Formula, System, Theory, Remark, Result
F on O's site in amorphous InGaZnO4, "charge -1, as a fluoride ion, with two electrons trapped near it, with F bonded to Zn at 2.11 Å, In at 2.25 Å, In at 2.33 Å, In at 2.58 Å", r2SCAN, a learned potential made the glass, wavenumber of the highest harmonic normal mode of the defect in a frozen host 345 1/cm; Bader charge q_Bader of that F -0.82 e
amorphous indium gallium zinc oxide (In:Ga:Zn = 1:3:6 in atomic ratio) with interstitial chlorine, "charge -1, as a chloride ion, with Cl bonded to Zn at 2.41 Å, Zn at 2.41 Å, Zn at 2.48 Å", r2SCAN, a learned potential made the glass, wavenumber of the highest harmonic normal mode of the defect in a frozen host 271 1/cm; Bader charge q_Bader of that Cl -0.68 e
interstitial F in amorphous In-Ga-Zn oxide (In:Ga:Zn = 5:1:3), "charge -1, as a fluoride ion, with F bonded to In at 2.12 Å, Zn at 2.12 Å", r2SCAN, a learned potential made the glass, wavenumber of the highest harmonic normal mode of the defect in a frozen host 391 1/cm; Bader charge q_Bader of that F -0.80 e
amorphous indium gallium zinc oxide (In:Ga:Zn = 1:2:1 in atomic ratio) with interstitial oxygen, "charge -2, as an oxide ion, with O bonded to Ga at 1.90 Å, In at 2.13 Å, In at 2.20 Å, In at 2.24 Å", r2SCAN, a learned potential made the glass, wavenumber of the highest harmonic normal mode of the defect in a frozen host 568 1/cm; Bader charge q_Bader of that O -1.32 e
substitutional N at the O site in a-InGaZnO with In:Ga:Zn = 3:2:1, "charge -1, as a nitride ion, with N bonded to Ga at 1.89 Å, Zn at 1.91 Å, In at 2.14 Å, In at 2.24 Å", r2SCAN, a learned potential made the glass, wavenumber of the highest harmonic normal mode of the defect in a frozen host 716 1/cm; Bader charge q_Bader of that N -1.56 e
"O_i defect in amorphous In-Ga oxide, cation ratio In:Ga = 3:1", "charge -2, as an oxide ion, with O bonded to Ga at 1.88 Å, Ga at 1.88 Å, In at 2.07 Å", r2SCAN, a learned potential made the glass, wavenumber of the highest harmonic normal mode of the defect in a frozen host 666 1/cm; Bader charge q_Bader of that O -1.31 e
substitutional Cl at the O site in a-InGaZnO with In:Ga:Zn = 1:1:2, "charge -1, as a chloride ion, with two electrons trapped near it, with Cl bonded to Zn at 2.42 Å, Zn at 2.53 Å, In at 2.67 Å", r2SCAN, a learned potential made the glass; in a larger cell the conduction band may take its electrons, wavenumber of the highest harmonic normal mode of the defect in a frozen host 240 1/cm; Bader charge q_Bader of that Cl -0.67 e
substitutional F at the O site in a-InGaZnO with In:Ga:Zn = 1:4:1, "charge -1, as a fluoride ion, with two electrons trapped near it, with F bonded to Ga at 1.91 Å, Ga at 1.92 Å", r2SCAN, a learned potential made the glass; in a larger cell the conduction band may take its electrons, wavenumber of the highest harmonic normal mode of the defect in a frozen host 494 1/cm; Bader charge q_Bader of that F -0.80 e
"O_i defect in amorphous In-Zn oxide, cation ratio In:Zn = 1:2", "charge -2, as an oxide ion, with O bonded to Zn at 1.91 Å, Zn at 1.94 Å, Zn at 1.95 Å", r2SCAN, a learned potential made the glass; in a larger cell the conduction band may take its electrons, wavenumber of the highest harmonic normal mode of the defect in a frozen host 541 1/cm; Bader charge q_Bader of that O -1.29 e